We ran r²SCAN on amorphous Ga2O3 containing an O_i defect (peroxo species when q = 0, r(O–Ga) = 1.86, 2.16 Å and, for the partner atom, r(O′–Ga) = 1.90, 2.16 Å) (remark: a learned potential made the glass; not checked against measurements, and a related check on crystals missed; a single hole may be bound too weakly; one site in one model) and found that its E_c − ε(0/1−) is 0.57 eV, its E_c − ε(1−/2−) is 1.50 eV, its ε(0/1−) − E_v is 1.95 eV and its ε(1−/2−) − E_v is 1.02 eV. When one impact of a neutral 8 eV He atom on bare W(100) surface (incident along the normal, on a line that passes 1.19 Å from W at the top and 1.11 Å from W 1.5 Å below the top, slab at 0 K, at the moment of the greatest force on the projectile) is calculated with RPBE on r2SCAN geometries (remark: not checked against measurements; one trajectory, not a mean), the P.E. w.r.t. the resting slab and a non-interacting projectile is 4.32 eV.